Calculated properties

| formula | space group | system | functional | remark | result |
|---|---|---|---|---|---|
| monoclinic GaPS₂Se₂ | No. 14 | - | r2SCAN+rVV10 | - | shear modulus 9 GPa; Young's modulus 22 GPa |
| BaGa(BO3)F2 | P63/m | - | r2SCAN+rVV10 | - | calculated band gap 6.1 eV |
| monoclinic N₃Sr₂Ta | No. 15 | ion: Cu, by: interstitial, directions: 1 | r2SCAN (on a learned potential's structures, which DFT didn't relax again where its forces were small, with any size correction from that potential's own relaxations) | here with no correction for the supercell's size | migration barrier for interstitial Cu along the easiest path 1.37 eV |
| pyrochlore O₇Y₂Zr₂ | - | - | an optimally tuned hybrid with spin-orbit coupling | - | calculated band gap 5.1 eV |
| BaGa2I6 | R3 | - | HSE06 | - | calculated least direct gap 3.55 eV |
| triclinic CoNi₇Si₈ | No. 2 | Alᵢ | r2SCAN | with one Ni atom pushed out of its site, sensitive to the k-mesh | voltage for one added Al atom -0.67 V |
| hexagonal C₆N₆O₃ | No. 176 | - | HSE06 | - | calculated band gap 5.4 eV |
| CrFeSb4 | P2/m | - | r2SCAN | - | bulk modulus 60 GPa |
| triclinic AuGaS₅Zn₃ | No. 1 | - | the study of doping limits (r2SCAN, against HSE06's band edges) | - | n-type doping limit below the conduction-band bottom 1.637 eV; p-type doping limit above the valence-band top 1.19 eV |
| hexagonal BMg₃N₃ | No. 194 | - | QSGW | - | calculated band gap 4.3 eV |
| orthorhombic CaCd₂Hg | No. 63 | - | r2SCAN | - | energy of formation -0.4 eV per atom |
| rhombohedral N₂PrTi | No. 166 | - | r2SCAN | - | bulk modulus 200 GPa |
| tetragonal Cu₂GeMnTe₄ | No. 121 | - | r2SCAN | - | net moment 0.0 μB per atom |
| Cs4MnF6 | R-3c | gap: HSE06, wavelength: 589, thickness: 500 | r2SCAN+U with independent particles and HSE06's gap, at 589 nm | - | refractive index at 589 nm, if that lies below the direct gap 1.54; birefringence at 589 nm, if that lies below the direct gap 0.000 |
| orthorhombic Pd₂Te | No. 62 | (011)-oriented surface | r2SCAN | - | work function 4.6 eV |
| rhombohedral Mn₃O₆W | No. 148 | - | r2SCAN+U | without LO-TO splitting | top optical phonon 806 cm⁻¹ |
| α-Sb₂Te₃ | - | NM calculation | r2SCAN | - | calculated least direct gap 0.50 eV |
| orthorhombic MgRu₂Si | No. 63 | - | r2SCAN | - | volume 14 Å³ per atom |
| tetragonal In₃ZnZr₂ | No. 109 | (116)-oriented surface | r2SCAN | - | adsorption energy of whole NH3 in r2SCAN -1.16 eV |
| triclinic Bi₃O₃₆RuTa₁₂ | No. 1 | - | r2SCAN | - | energy of formation -2.7 eV per atom |
| orthorhombic SnYZr₂ | No. 63 | - | r2SCAN | - | density 6.29 g/cm³; energy above competing phases -12 meV/atom; cohesive energy 5.23 eV/atom; states at Fermi level 0.48 per eV per atom |
| ErNi2B | P6222 | - | r2SCAN | - | volume 13 Å³ per atom |
| tetragonal Al₄AsBi₃ | No. 121 | - | r2SCAN+rVV10 | with spin-orbit coupling | energy above competing phases 75 meV/atom |
| tetragonal LaNi₂Si₂ | No. 139 | - | r2SCAN | - | bulk modulus 124 GPa |